Computed values

When Mg2CdZnO4 (P3m1) is calculated with r²SCAN, the energy of formation is -2.10 eV per atom.